First-principles data

AgInTe2 (space group P3m1), (11-20) surface, 6.8 Å film by DFT-PBEsol => electron affinity (EA) 4.34 eV
PdCl2 (palladium chloride), nanosheet by hybrid DFT (HSE06) => electron affinity (EA) 5.06 eV
AgP2BiSe6 (space group R-3), nanosheet, 2-layer by DFT (LDA) => electron affinity (EA) 4.36 eV
K3ReH6 (potassium rhenium hydride) (space group Fm-3m), (110) facet, 9.0 Å thick film by hybrid DFT (HSE06) (remark: doubtful) => electron affinity (EA) 1.53 eV
Sr2TeBr2 (space group R-3m), nanosheet, 3-layer by HSE06+D3 => electron affinity (EA) 2.69 eV
GaNbO4 (gallium niobium oxide) (space group Pnc2), (010) facet, 4.7 Å thick film by DFT-PBEsol => electron affinity (EA) 5.27 eV
CaCu2S2 (calcium copper sulfide) (space group P-3m1), (11-20) facet, 7.7 Å thick film by r²SCAN+D4 => electron affinity (EA) 2.39 eV
TaNbP2 (space group Pc), (010) surface, 9.4 Å film by hybrid DFT (HSE06) => electron affinity (EA) 3.86 eV
Cd4HgSe2Te3 (space group R3m), (010) facet, 6.7 Å thick film by hybrid DFT (HSE06) => electron affinity (EA) 3.75 eV
BaMgBiH (barium magnesium bismuth hydride) (space group P3m1), (11-20) facet, 7.2 Å thick film by DFT (r2SCAN) => electron affinity (EA) 2.59 eV
BeCuGaSe3 (beryllium copper gallium selenide) (space group Cm), (010) facet, 5.7 Å thick film by DFT (r2SCAN) => electron affinity (EA) 4.26 eV
Y2CBr2 (space group R-3m), nanosheet, 2-layer by HSE06+D3 => electron affinity (EA) 4.57 eV
InGaTe (space group P3m1), (11-20) surface, 4.2 Å film by DFT (LDA) => electron affinity (EA) 4.00 eV
Si2GeSn (space group P2/m), (100) surface, 6.7 Å film, hydrogen-capped by HISS+SOC => electron affinity (EA) 3.62 eV
Ga5P3As2 (space group C2), (100) facet, 4.4 Å thick film by DFT-PBEsol => electron affinity (EA) 4.59 eV
GaSe2 (gallium selenide) (space group P-1), nanosheet, 1-layer-thick film by TPSS => electron affinity (EA) 3.86 eV